Computed values

Re in an interstitial position in Si (net spin 1 μB at charge 0 and 2 μB at charge -1) was studied in HSE06 hybrid DFT (remark: the spin is unsure; such barriers missed their lab check, and real ones can be far lower), where its classical capture barrier from the configuration-coordinate curves (electron capture at charge 0) equals 0.01 eV and its Marcus capture barrier (electron capture at charge 0) equals 0.01 eV. near-interface regular Si-Si bond in SiO2 on Si(001) (0.2 Å into the amorphous SiO2 from interface 2, total charge 0, reaction: Si-Si + HCl → Si-Cl + H-Si) was studied in RPBE (remark: one path at one site in one model; an end point may not be fully relaxed; not checked against measurements), where its energy of the initial state relative to the neutral site alone and HCl in the gas equals 0.97 eV.